| Compound | Symmetry | System | Functional | Remark | Formation energy [eV] |
|---|---|---|---|---|---|
| ordered PbS<sub>0.5</sub>Se<sub>0.375</sub>Te<sub>0.125</sub> | P-1 | neutral missing Pb atom (v<sub>Pb</sub>) (site 2 of 4), 32-atom simulation cell, with respect to the elemental phases | r2SCAN+rVV10 | - | 2.47 |
| Rh<sub>3</sub>Ge<sub>2</sub> | P-3m1 | neutral missing Ge atom (v<sub>Ge</sub>), 30-atom cell, Ge-rich growth conditions | PBEsol | doubtful | 3.46 |
| SrCa<sub>5</sub>Ag<sub>6</sub> | P2/m | neutral Sr antisite on the Ca site (Sr<sub>Ca</sub>) (site 2 of 3), 24-atom simulation cell, with respect to the elemental phases | BLYP | doubtful: it includes the strain energy of another functional's geometry | 0.20 |
| Zr<sub>4</sub>ZnO<sub>2</sub> | P2<sub>1</sub>/m | neutral missing Zr atom (v<sub>Zr</sub>) (16-fold site), 28-atom simulation cell, with respect to the elemental phases | r2SCAN | - | 2.24 |
| Si<sub>2</sub>Se | - | neutral missing Si atom (v<sub>Si</sub>) (next to 4 Si) in a sheet, 24-atom cell, Se-rich growth conditions | PET-OMat-S (machine-learned potential) | - | 2.23 |
| CoPdSi<sub>4</sub> | R-3m | neutral missing Pd atom (v<sub>Pd</sub>), 24-atom simulation cell, with respect to the elemental phases | AM05 | doubtful: it includes the strain energy of another functional's geometry | 2.52 |
| HfZr<sub>2</sub>S<sub>4</sub>Se<sub>2</sub> | P-3m1 | neutral S antisite on the Se site (S<sub>Se</sub>), 36-atom simulation cell, with respect to the elemental phases | rev-vdW-DF2 | doubtful: it includes the strain energy of another functional's geometry | -0.58 |
| TaWMo<sub>2</sub> | P4/mmm | neutral W antisite on the Mo site (W<sub>Mo</sub>), 32-atom simulation cell, with respect to the elemental phases | r2SCAN | - | 0.10 |
| La₈RuIrPt₂ | P2/m, #10 | Ruᵢ⁰, 24-site supercell, all Δμ = 0 relative to the elemental phases | PBEsol | - | -0.38 |
| HfPd<sub>5</sub>Al | P4/mmm | neutral Al antisite on the Pd site (Al<sub>Pd</sub>) (11-fold site), 56-atom simulation cell, with respect to the elemental phases | optB88-vdW | doubtful: it includes the strain energy of another functional's geometry | 0.31 |
| Mn<sub>2</sub>Cr<sub>3</sub>AlS<sub>8</sub> | R-3m | neutral Al antisite on the Mn site (Al<sub>Mn</sub>), 28-atom simulation cell, with respect to the elemental phases | HSE06 | doubtful: it includes the strain energy of another functional's geometry | 0.68 |
| MgHg<sub>3</sub>Zn<sub>2</sub>S<sub>6</sub> | Cm | neutral missing S atom (v<sub>S</sub>) (next to 3 Hg and 1 Mg), 36-atom simulation cell, with respect to the elemental phases | PBEsol | - | 1.55 |
| MnPd5As | P4/mmm | neutral Mn interstitial, 28-atom cell, from the pure elements | r2SCAN | - | -0.04 |
| Ba<sub>8</sub>SrPt<sub>4</sub> | P-1 | neutral missing Ba atom (v<sub>Ba</sub>) (site 1 of 4), 26-atom simulation cell, with respect to the elemental phases | r2SCAN | - | 2.50 |
| La<sub>2</sub>Ir<sub>3</sub>PtSn<sub>4</sub> | P-4m2 | neutral missing Ir atom (v<sub>Ir</sub>) (5-fold site), 30-atom simulation cell, with respect to the elemental phases | r2SCAN+SOC | doubtful: it includes the strain energy of another functional's geometry | 0.98 |
| YFePdSi<sub>2</sub> | I-4m2 | neutral missing Fe atom (v<sub>Fe</sub>), 25-atom simulation cell, with respect to the elemental phases | r2SCAN | - | 0.57 |
| BaCuSnSb | P2<sub>1</sub>/m | neutral missing Ba atom (v<sub>Ba</sub>), 32-atom simulation cell, with respect to the elemental phases | PET-OMat-S (machine-learned potential) | - | 3.02 |
| YRhPt | Imma | neutral Y vacancy, 36-atom cell, from the pure elements | PBEsol | doubtful: it relaxed to a cell whose proportions differ from the given one's by over 8% | 2.52 |
| Ba<sub>3</sub>ZrRu<sub>2</sub>O<sub>9</sub> | P6<sub>3</sub>/mmc | neutral missing Ba atom (v<sub>Ba</sub>) (site 1 of 2), 30-atom simulation cell, with respect to the elemental phases | LAK | doubtful: it includes the strain energy of another functional's geometry | 6.53 |
| V2PdAgS4 | P-3m1 | neutral V-on-Ag antisite, 32-atom cell, from the pure elements | PET-OMat-S (machine-learned potential) | - | 1.20 |
| YScN2 | C2 | neutral Sc vacancy (site 3 of 3), 36-atom cell, from the pure elements | r2SCAN | - | 9.30 |
| sodium strontium orthoborate | P2<sub>1</sub>/c | neutral missing Sr atom (v<sub>Sr</sub>), 48-atom simulation cell, with respect to the elemental phases | MACE-MPA-0 (machine-learned potential) | - | 6.67 |
| Ca<sub>2</sub>Pt<sub>3</sub>PdSi<sub>4</sub> | C222 | neutral missing Pt atom (v<sub>Pt</sub>) (5-fold site), 30-atom simulation cell, with respect to the elemental phases | r2SCAN | doubtful | 3.37 |
| Y<sub>3</sub>Sc<sub>2</sub> | R-3m | neutral missing Sc atom (v<sub>Sc</sub>), 35-atom cell, Y-rich growth conditions | HSE06 | doubtful: it includes the strain energy of another functional's geometry | 1.95 |